tetragonal CsRbWO4 [I-4] / HSE / elastic constant C33 16.25 GPa / elastic constant C44 2.05 GPa / ν (Hill average) 0.415 / vL (polycrystal) 2.333 km/s / speed of sound (shear waves, polycrystal) 0.890 km/s / Debye temperature derived from elastic moduli 95.20 K
hexagonal MgAuSb [P63mc] / r²SCAN / elastic constant C33 112.5 GPa / elastic constant C44 5.55 GPa / ν (Hill average) 0.389 / vL (polycrystal) 3.159 km/s / speed of sound (shear waves, polycrystal) 1.347 km/s / Debye temperature derived from elastic moduli 160.2 K
tetragonal Cs3NbO8 [I-42m], with the lattice vectors of Rb3NbO8 / HSE / elastic constant C33 56.83 GPa / elastic constant C44 8.97 GPa / ν (Hill average) 0.368 / vL (polycrystal) 3.792 km/s / speed of sound (shear waves, polycrystal) 1.734 km/s / Debye temperature derived from elastic moduli 225.1 K
tetragonal Y2AsBi [P4/mmm] / r²SCAN / elastic constant C33 160.7 GPa / elastic constant C44 33.16 GPa / ν (Hill average) 0.230 / vL (polycrystal) 4.341 km/s / speed of sound (shear waves, polycrystal) 2.570 km/s / Debye temperature derived from elastic moduli 278.4 K
MoPd7 [I4/mmm] / GGA-PBEsol / elastic constant C33 288.3 GPa / elastic constant C44 107.9 GPa / ν (Hill average) 0.327 / vL (polycrystal) 5.256 km/s / speed of sound (shear waves, polycrystal) 2.663 km/s / Debye temperature derived from elastic moduli 363.9 K
trigonal Ca2CdO3 [P-3m1] / r²SCAN / elastic constant C33 209.1 GPa / elastic constant C44 62.48 GPa / ν (Hill average) 0.277 / vL (polycrystal) 6.627 km/s / speed of sound (shear waves, polycrystal) 3.683 km/s / Debye temperature derived from elastic moduli 511.5 K
tetragonal Ta2PdSb3 [P-4m2] / GGA-PBEsol / elastic constant C33 250.8 GPa / elastic constant C44 59.56 GPa / ν (Hill average) 0.313 / vL (polycrystal) 4.455 km/s / speed of sound (shear waves, polycrystal) 2.323 km/s / Debye temperature derived from elastic moduli 285.5 K
trigonal SrPbTeO6 [P312], with the lattice vectors of SrSnTeO6 / GGA-PBEsol / elastic constant C33 108.2 GPa / elastic constant C44 43.97 GPa / ν (Hill average) 0.337 / vL (polycrystal) 4.952 km/s / speed of sound (shear waves, polycrystal) 2.459 km/s / Debye temperature derived from elastic moduli 335.9 K
rhombohedral Sc2Ru3Co [R-3m] / LDA / elastic constant C33 326.7 GPa / elastic constant C44 58.64 GPa / largest on-site spin moment 0.000 μ_B / ν (Hill average) 0.364 / vL (polycrystal) 5.941 km/s / speed of sound (shear waves, polycrystal) 2.749 km/s
trigonal BaSrIrZn6 [P3m1] / r²SCAN / elastic constant C33 80.50 GPa / elastic constant C44 22.03 GPa / ν (Hill average) 0.310 / vL (polycrystal) 2.874 km/s / speed of sound (shear waves, polycrystal) 1.509 km/s / Debye temperature derived from elastic moduli 182.4 K
trigonal Co2AlSn2 [P-3m1] / GGA-PBEsol / elastic constant C33 251.5 GPa / elastic constant C44 78.67 GPa / ν (Hill average) 0.282 / vL (polycrystal) 5.370 km/s / speed of sound (shear waves, polycrystal) 2.959 km/s / Debye temperature derived from elastic moduli 392.2 K
NaLiSn2Cl6 [R3] / r²SCAN / elastic constant C33 13.17 GPa / elastic constant C44 5.77 GPa / ν (Hill average) 0.300 / vL (polycrystal) 2.473 km/s / speed of sound (shear waves, polycrystal) 1.322 km/s / Debye temperature derived from elastic moduli 145.4 K